| Crystal | Space group | System | Theory | min. Eg^dir (G0W0, HSE06 start) [eV] | G0W0 offset of the lowest direct gap above the band gap (HSE06 starting point) [eV] |
|---|---|---|---|---|---|
| ZnHg2Cs2Te4 | Ibam, orthorhombic | start: HSE06 | G0W0@HSE06 | 2.56 | 0.18 |